Task: estimate the PBEsol result for Ir2Co2RhAl5 in C2/m.
Answer: crystal density 9.713 g/cm3, average nearest-neighbour interatomic distance 2.503 Å, cell length a 12.45 Å, cell length b 4.148 Å, unit cell dimension c 5.097 Å and conventional unit-cell parameter β 106.0 deg

Q: What does r²SCAN give for NbNiGe in P4/nmm?
A: The crystal density is 8.719 g/cm3, the average nearest-neighbour interatomic distance is 2.465 Å, the cell length a is 3.622 Å, the unit cell dimension c is 6.512 Å and the average nearest-neighbor distance at the 13-coordinate Nb site is 2.912 Å.

Task: estimate the r²SCAN result for MoIrAu in P2_1/m.
Answer: crystal density 17.35 g/cm3, average nearest-neighbour interatomic distance 2.721 Å, cell length a 4.821 Å, cell length b 4.564 Å, unit cell dimension c 4.859 Å and conventional unit-cell parameter β 119.7 deg

Q: What does r²SCAN give for TaCo in Cmcm?
A: The crystal density is 14.15 g/cm3, the average nearest-neighbour interatomic distance is 2.529 Å, the cell length a is 3.014 Å, the cell length b is 9.484 Å, the unit cell dimension c is 3.938 Å and the average nearest-neighbor distance at the 11-coordinate Co site is 2.655 Å.

Q: What does r²SCAN give for Lu4ScCd5 in P4/mmm?
A: The crystal density is 9.106 g/cm3, the average nearest-neighbour interatomic distance is 3.129 Å, the cell length a is 3.629 Å, the unit cell dimension c is 18.10 Å and the average nearest-neighbor distance at the 12-coordinate Cd site is 3.294 Å.

Task: estimate the r²SCAN result for Cr3Ni in Pm-3n (biaxially strained by -0.5% in the (001) plane).
Answer: crystal density 8.159 g/cm3, average nearest-neighbour interatomic distance 2.280 Å, minimum first-shell distance around Ni 2.475 Å, longest center-to-vertex distance in the Ni coordination polyhedron 2.489 Å and out-of-plane strain ε⊥ for the (001) orientation 0.324 %

Task: estimate the r²SCAN result for CaZnTi4O8 in Amm2.
Answer: crystal density 4.920 g/cm3, average nearest-neighbour interatomic distance 2.040 Å, cell length a 10.03 Å, cell length b 2.967 Å, unit cell dimension c 9.644 Å and average nearest-neighbor distance at the 6-coordinate Zn site 2.189 Å

Q: What does r²SCAN give for Rh4Zn3As in I4/mmm?
A: The crystal density is 10.55 g/cm3, the average nearest-neighbour interatomic distance is 2.571 Å, the cell length a is 4.234 Å, the unit cell dimension c is 11.98 Å and the average nearest-neighbor distance at the 8-coordinate As site is 2.564 Å.

Task: estimate the HSE06 result for Ba2CaAs2 in Ibam.
Answer: crystal density 4.308 g/cm3, average nearest-neighbour interatomic distance 3.058 Å, cell length a 7.955 Å, cell length b 12.99 Å, unit cell dimension c 6.931 Å and average nearest-neighbor distance at the 4-coordinate Ca site 2.928 Å

Q: What does r²SCAN give for IrPtNi4Al6 in I4mm?
A: The crystal density is 8.638 g/cm3, the average nearest-neighbour interatomic distance is 2.516 Å, the cell length a is 4.109 Å, the unit cell dimension c is 17.85 Å and the average nearest-neighbor distance at the 8-coordinate Pt site is 2.573 Å.

Task: estimate the r²SCAN result for MgRh4Al3 in I4_1/amd.
Answer: crystal density 7.974 g/cm3, average nearest-neighbour interatomic distance 2.580 Å, cell length a 5.996 Å and unit cell dimension c 11.98 Å

Q: What does HSE06 give for ScAgSe2 in P212121?
A: The crystal density is 5.751 g/cm3, the average nearest-neighbour interatomic distance is 2.701 Å, the cell length a is 3.999 Å, the cell length b is 6.803 Å, the unit cell dimension c is 13.19 Å and the d_min(Ag–any atom) is 2.705 Å.
As measured, ScAgSe2 (P212121) has a density of 5.33 g/cm³ (orthorhombic, AgErSe2 type, X-ray density).

Task: estimate the r²SCAN result for Lu8AsPS4 in Amm2.
Answer: crystal density 9.122 g/cm3, average nearest-neighbour interatomic distance 2.631 Å, cell length a 12.87 Å, cell length b 3.759 Å, unit cell dimension c 12.29 Å and mean first-shell distance at the Lu site 2.735 Å

Q: What does r²SCAN give for ZnHg4S5 in P3m1?
A: The crystal density is 6.882 g/cm3, the average nearest-neighbour interatomic distance is 2.499 Å, the cell length a is 4.106 Å, the unit cell dimension c is 33.98 Å and the average nearest-neighbor distance at the 4-coordinate Zn site is 2.427 Å.

Q: What does r2SCAN+D3(BJ) give for SnW2S8 in P-3m1?
A: The crystal density is 4.312 g/cm3, the average nearest-neighbour interatomic distance is 2.215 Å, the cell length a is 7.107 Å, the unit cell dimension c is 6.540 Å and the mean first-shell distance at the S site is 2.359 Å.

Q: What does HSE06+D3 give for B2F3I3 in P-6 (at 1 GPa)?
A: The crystal density is 3.528 g/cm3, the average nearest-neighbour interatomic distance is 1.710 Å and the mean first-shell distance at the F site is 1.314 Å.

Q: What does r²SCAN give for IrAg in Pm-3m?
A: The crystal density is 16.03 g/cm3, the average nearest-neighbour interatomic distance is 2.723 Å, the cell length a is 3.144 Å and the average nearest-neighbor distance at the 8-coordinate Ag site is 2.723 Å.

Task: estimate the r²SCAN result for Sn2SeS3 in Pmc2_1.
Answer: crystal density 4.859 g/cm3, average nearest-neighbour interatomic distance 2.413 Å, cell length a 7.394 Å, cell length b 6.214 Å, unit cell dimension c 6.138 Å and average nearest-neighbor distance at the 8-coordinate Sn site 3.071 Å

Task: estimate the HSE06+D3 result for C6H4Br2O2S in Pc.
Answer: crystal density 2.324 g/cm3, average nearest-neighbour interatomic distance 1.339 Å, cell length a 4.086 Å, cell length b 11.30 Å, unit cell dimension c 9.914 Å and conventional unit-cell parameter β 110.6 deg

Q: What does r²SCAN give for CaZn2Ga in R-3m?
A: The crystal density is 4.839 g/cm3, the average nearest-neighbour interatomic distance is 2.698 Å, the cell length a is 4.264 Å, the unit cell dimension c is 15.73 Å and the average nearest-neighbor distance at the 10-coordinate Zn site is 2.871 Å.

Task: estimate the r²SCAN result for Ti4Ni in I4/m.
Answer: crystal density 5.366 g/cm3, average nearest-neighbour interatomic distance 2.615 Å, cell length a 7.116 Å, unit cell dimension c 3.058 Å and average nearest-neighbor distance at the 8-coordinate Ni site 2.615 Å

Q: What does r²SCAN give for HfVO4 in P-42_1m?
A: The crystal density is 7.339 g/cm3, the average nearest-neighbour interatomic distance is 1.947 Å, the cell length a is 4.666 Å, the unit cell dimension c is 6.099 Å and the average nearest-neighbor distance at the 6-coordinate V site is 1.941 Å.

Task: estimate the r²SCAN result for CuSn4 in P3_121.
Answer: crystal density 7.313 g/cm3, average nearest-neighbour interatomic distance 2.782 Å, cell length a 6.829 Å, unit cell dimension c 9.082 Å and average nearest-neighbor distance at the 8-coordinate Cu site 2.819 Å

Q: What does r2SCAN+D3(BJ) give for NiTeBr in C2/m?
A: The crystal density is 6.509 g/cm3, the average nearest-neighbour interatomic distance is 2.531 Å, the cell length a is 12.94 Å, the cell length b is 3.596 Å, the unit cell dimension c is 6.559 Å and the conventional unit-cell parameter β is 117.2 deg.

Task: estimate the r²SCAN result for NaHg in R-3m (under 4 GPa).
Answer: crystal density 8.107 g/cm3, average nearest-neighbour interatomic distance 3.054 Å and d_min(Hg–any atom) 3.054 Å

Q: What does PBEsol give for Zr4MoCN4 in Imm2?
A: The crystal density is 7.593 g/cm3, the average nearest-neighbour interatomic distance is 2.223 Å, the cell length a is 3.182 Å, the cell length b is 4.544 Å, the unit cell dimension c is 16.00 Å and the average nearest-neighbor distance at the 6-coordinate Mo site is 2.249 Å.

Q: What does r²SCAN give for ZrRuCoGe in P-43m?
A: The crystal density is 9.203 g/cm3, the average nearest-neighbour interatomic distance is 2.639 Å and the cell length a is 6.160 Å.

Q: What does HSE06 give for Mg2SeTe in Pmn2_1 (ordered, space group Pm, 50% unlike pairs)?
A: The crystal density is 3.565 g/cm3 and the average nearest-neighbour interatomic distance is 2.630 Å.

Task: estimate the PBEsol result for Fr3CuAg2Bi2 in P-1 (ordered, space group P-1, 33% unlike pairs).
Answer: crystal density 7.564 g/cm3, average nearest-neighbour interatomic distance 3.144 Å, cell length a 6.680 Å, cell length b 6.690 Å and unit cell dimension c 15.84 Å

Q: What does r²SCAN give for Sb3Se3O in P63/m?
A: The crystal density is 5.522 g/cm3, the average nearest-neighbour interatomic distance is 2.411 Å, the cell length a is 8.483 Å, the unit cell dimension c is 5.966 Å and the mean first-shell distance at the Sb site is 2.119 Å.

Q: What does HSE06 give for MgZn3SeSTe2 in Cm?
A: The crystal density is 4.694 g/cm3, the average nearest-neighbour interatomic distance is 2.481 Å, the cell length a is 13.86 Å, the cell length b is 4.202 Å, the unit cell dimension c is 7.237 Å and the conventional unit-cell parameter β is 100.1 deg.

Task: estimate the r²SCAN result for Ag2CdSnS2Se2 in Aem2.
Answer: crystal density 5.232 g/cm3, average nearest-neighbour interatomic distance 2.496 Å, cell length a 8.441 Å, cell length b 8.462 Å and unit cell dimension c 11.89 Å